When a surface Mg atom (bonded to 5 O, and to O of the adsorbate; 0.1 Å above the adsorbate-free surface's top heavy atom) beside intact adsorbed hexafluoroacetylacetone (enol) on bare, unpassivated (100) MgO (θ = 0.71 nm⁻²) is calculated with r2SCAN+rVV10 (remark: at best metastable, as a reacted form is lower; a bond of the surface opens), the shortest Mg-O bond distance is 2.00 Å, the largest bond length d(Mg–O) is 2.33 Å and the interatomic distance of the Mg-O bond (substrate to adsorbate) is 2.08 Å.